- CsS2 (#122): r2SCAN+rVV10 formation enthalpy -0.84 eV/atom
- Co5Ni5Pt2 (#12): DFT (r2SCAN) magnetic moment 1.17 μ_B/atom
- L21 Ru2CrSn, Mössbauer signal from 119Sn nuclei: DFT (r2SCAN) isomeric shift of Sn referred to CaSnO3 or SnO2 1.29 mm/s, quadrupole splitting (QS) at the Sn site 0.01 mm/s, zz component of the Sn electric-field-gradient tensor in its principal axis system -0.143 ×10²¹ V/m², asymmetry parameter of the electric field gradient at Sn 0.00
- Ni2Pt8Au (#12): DFT (r2SCAN) zz component of the Ni electric-field-gradient tensor in its principal axis system 4.16 ×10²¹ V/m², asymmetry parameter of the electric field gradient at Ni 0.48, size of the Ni NMR quadrupolar coupling CQ 16.3 MHz, max. NQR freq. (Ni) 8.47 MHz
- MgB4 (Pnma): DFT (r2SCAN) elastic stiffness C11 241 GPa, elastic stiffness C12 13.1 GPa, elastic stiffness C13 175 GPa, elastic stiffness C22 515 GPa, elastic stiffness C23 37.7 GPa, elastic stiffness C33 297 GPa
- C16H12O2S2 (P21/c): hybrid DFT (HSE06) calculated energy band gap 3.41 eV
- NaLiUI6 (#163): r2SCAN+U volume per atom 40.0 Å³/atom
- KNaPo (Pnma): r2SCAN+rVV10 mean K Bader volume 24.5 Å³, mean Na Bader volume 11.3 Å³, mean Po Bader volume 70.9 Å³
- MgCo3MnO8 (C2): r2SCAN+U elastic stiffness C46 4.0 GPa
- La4Mg7Ge6 (#12): DFT (r2SCAN) per-atom electron population of the occupied La(5d) states 2.3, La 5d-band center vs. EF (occupied states) -2.30 eV, per-atom electron population of the occupied La(4f) states 0.2, La 4f-band center vs. EF (occupied states) -1.54 eV, per-atom electron population of the occupied Ge(4s) states 1.5, Ge 4s-band center vs. EF (occupied states) -8.55 eV
- Sc2Pd9Bi (#123): DFT (r2SCAN) size of the Bi NMR quadrupolar coupling CQ 98.8 MHz, max. NQR freq. (Bi) 16.5 MHz
- PuRe2SiC (#63): DFT (r2SCAN) density of states at the Fermi level with spin-orbit coupling 0.65 per eV per atom
- CaTiWO6 (P-31c): DFT (r2SCAN) cohesive energy per atom with spin-orbit coupling (SOC) 6.45 eV/atom
- Hf3TaRh2 (#123): DFT (r2SCAN) ε′(633 nm) -8.5, imaginary part of the dielectric constant at a wavelength of 633 nm 15
- MnSiB (#11): DFT (r2SCAN) zz component of the Mn electric-field-gradient tensor in its principal axis system -7.07 ×10²¹ V/m², asymmetry parameter of the electric field gradient at Mn 0.88, size of the Mn NMR quadrupolar coupling CQ 56.4 MHz, max. NQR freq. (Mn) 15.2 MHz, zz component of the Si electric-field-gradient tensor in its principal axis system -5.38 ×10²¹ V/m², asymmetry parameter of the electric field gradient at Si 0.76
- FrRb2HgF6 (#14): DFT (r2SCAN) average Bader charge of Fr 0.95 e, average Bader charge of Rb 0.91 e, average Bader charge of Hg 1.59 e, average Bader charge of F -0.73 e